Computed values

## the transition state for diffusion of O into the stepped Rh(211) surface, the most weakly bound atom of an adsorbed layer of 5.6 O atoms/nm² (4 per cell), with the others left on the surface, between its most stable site up to 2.15 Å deep and that 2.15 to 4.3 Å deep
rev-vdW-DF2 results
frozen-host vibration frequency of the oxygen atom for the softer of its two modes transverse to the path: 470 cm-1
O vibrational frequency (higher of two transverse modes, frozen lattice): 672 cm-1

## subsurface interstitial O under the W(100) surface, 1.2 O atoms/nm², most stable site 2.15 to 4.3 Å deep
rev-vdW-DF2 results
frequency ν of the softest of the three localized O modes with the host held fixed: 310 cm-1
frequency ν of the second stiffest of the three localized O modes with the host held fixed: 334 cm-1
highest of the three vibrational frequencies of O (host atoms fixed): 817 cm-1

## O* on Ru(10-11), most favorable site of the most weakly adsorbed atom at a surface coverage of 10.6 O atoms per nm² (7 per supercell), the rest left on the surface
rev-vdW-DF2 results
frequency ν of the softest of the three localized O modes with the host held fixed: 219 cm-1
frequency ν of the second stiffest of the three localized O modes with the host held fixed: 324 cm-1
highest of the three vibrational frequencies of O (host atoms fixed): 470 cm-1